Simulation summary

We ran DFT (LDA) on In5AlP4As2 (space group P3m1) (+3% biaxial strain in the (11-20) plane, other dimensions held) and found that its calculated band gap E_g is 0.00 eV.
We ran AM05 on Fe5IrSi2 (space group P-4m2) and found that its calculated band gap E_g is 0.00 eV.
We ran DFT-HSE06 on Hg3S2Se4Zn3 (space group Cm, #8) and found that its calculated band gap E_g is 1.11 eV.
When Al5As2NSb2 (space group Cm, #8) (under 2 GPa pressure) is calculated with TPSS, the calculated band gap E_g is 0.00 eV.
We ran GW (G0W0@HSE06) on CGeO4 (space group I-4, #82) and found that its calculated band gap E_g is 8.58 eV.
When MoS6TaW (space group Cm, #8) is calculated with DFT (LDA), the calculated band gap E_g is 0.00 eV.
We ran optB88-vdW on NbTe2 (space group Pa-3) and found that its calculated band gap E_g is 0.00 eV. Experiment gives NbTe2 (C2/m) a band gap of 0 eV (a metal, no gap).
We ran DFT-r2SCAN on Al3Ga4P3Sb4 (space group R3m, #160) (biaxial ε_∥ = -1.6%, (0001) plane) and found that its calculated band gap E_g is 0.00 eV.